First-principles data

formula & space group & system & method & remark & uniaxial tensile stress (negative in compression) [GPa] \\
\hline
CoCu & P-6m2 & under uniaxial strain of +2% in the [11-20] direction, other dimensions fixed & PBEsol & doubtful & 6.088 \\